{"formula": "a-InGaZnO4 cooled at a rate of 3 × 10¹² K/s", "case": "O atom (bonded to 1 In and 3 Zn; 2.88 Å from the defect) at an O vacancy holding one H (charge +1; as H on metal; the missing O was bonded to 1 Ga and 3 Zn; nearest metals Ga at 1.8 Å, Zn at 1.9 Å, Zn at 2.9 Å, Zn at 3.1 Å and Ga at 3.3 Å)", "xc": "DFT (r2SCAN)", "remark": "not checked against measurements; a learned potential made the glass; includes a lasting rearrangement of the glass; without the cell's charged background, about 0.2 eV higher per unit of positive charge; with the core hole its sign may differ", "initial-state O 1s binding-energy shift (relative to its element's mean in the defect-free film) [eV]": 0.31, "initial-state O 1s binding-energy shift (relative to the same atom without the defect) [eV]": 0.27}